Ta at the (112̄2)[11̄00] symmetric tilt grain boundary of hcp Ru, on the most open Ru site of the GB, 1 solute/0.95 nm² | r2SCAN (remark: this method missed its lab check) | segregation energy relative to a substitutional site in bulk Ru (negative = favorable segregation): -0.34 eV